compound & symmetry & case & method & remark & defect formation energy at mid-gap [eV] \\
\hline
α-Sr3(PO4)2 & R-3m & F on O's site, site 6c at 0 0 0.33, in the growth that favours it most & r2SCAN with HSE06 band edges & further charges may be stable & 1.58 \\